DFT results

intermetallic Mo3Ni (#223), at the lattice parameters of Ta3Ni by PBEsol => net magnetization 0.00 Bohr magnetons per atom
MgVFe4 (F-43m) by PBEsol+SOC (remark: doubtful) => net magnetization 1.00 Bohr magnetons per atom
FeN2 (iron nitride) (#58) by HSE06 => net magnetization 0.00 Bohr magnetons per atom
Fe3GaSi2 (iron gallium silicide) (#191) by HSE03 => net magnetization 0.00 Bohr magnetons per atom